Computed values

DFT-r2SCAN gives Y2Al25N27 (Imm2) a mass density of 3.46 g/cm3, an energy above the convex hull of competing phases of 120 meV/atom and a cohesive energy E_c of 5.75 eV atom⁻¹.

DFT-r2SCAN predicts that SrNb3Cl3F6 (C2/m) has a mass density of 3.94 g/cm3, an energy above the convex hull of competing phases of 34 meV/atom and a cohesive energy E_c of 5.09 eV atom⁻¹.